First-principles data

- Zn3Se2Te in P3m1: Stillinger-Weber (force field) B0 77 GPa
- Cu2 Sr1 in P6/mmm: hybrid DFT (HSE06) B0 41 GPa
- Ba1 Cu1 Ge1 Sn2 in I4mm: hybrid DFT (HSE06) B0 55 GPa
- O2 S1 Sb1 Zr4 in P-6m2: DFT-PBEsol B0 158 GPa